Computed values

[PBE] Pt2Ag2MgPb in Imm2 (remark: doubtful: it includes the strain energy of another functional's geometry): energy relative to the composition-weighted average of PtAgPb and PtAgMg in their Imma forms = -4.846 meV atom⁻¹